DFT-r2SCAN run on LaNi2Si2 in I4/mmm, (103) surface, no spin finished: work function Φ = 3.62 eV
r2SCAN+rVV10 run on (0001) InBaSiH surface in R3̄m, No. 166 finished: work function Φ = 2.84 eV
DFT-PBE run on (1 1 0) ScLa₃ surface in Pm3̄m, No. 221 finished: work function Φ = 3.05 eV
DFT-r2SCAN run on (2 1 0) GaIrHo surface in Pnma, No. 62 finished: work function Φ = 3.74 eV
DFT-r2SCAN run on (0001) AuPt₂Cs surface in R3̄m, No. 166 finished: work function Φ = 1.21 eV
DFT-r2SCAN run on (1 1 0) C15 Os₂La surface in Fd3̄m, No. 227 finished: work function Φ = 3.34 eV
DFT-r2SCAN run on (0001) NbSnS₂ surface in P6̄m2, No. 187 finished: work function Φ = 6.17 eV
DFT-PBE run on (0 0 1) In₃Y₂Ba surface in P4/mmm, No. 123 finished: work function Φ = 1.95 eV
r2SCAN+rVV10 run on (1 0 0) ThO surface in Fm3̄m, No. 225 finished: work function Φ = 3.09 eV
r2SCAN+rVV10 run on (0001) Pb₄Hf₉C₆ surface in R3̄m, No. 166 finished: work function Φ = 4.72 eV
DFT-r2SCAN run on (101̄0) GaZrNi₂ surface in P6₃/mmc, No. 194, without spin polarization finished: work function Φ = 4.11 eV
DFT-r2SCAN run on (0 1 1) Mg₄PrCa₂Ge₄ surface in Immm, No. 71 finished: work function Φ = 2.36 eV
DFT-PBE run on (1 1 0) CsCl-type GaIr surface in Pm3̄m, No. 221 finished: work function Φ = 4.94 eV
r2SCAN+rVV10 run on Na2Ti2As2H in I4/mmm, (001) surface finished: work function Φ = 2.03 eV
DFT-r2SCAN run on (0001) PtPd₂Rb₂ surface in P3̄m1, No. 164 finished: work function Φ = 2.11 eV
r2SCAN+rVV10 run on Hf2N2Te in I4/mmm, (001) surface finished: work function Φ = 4.86 eV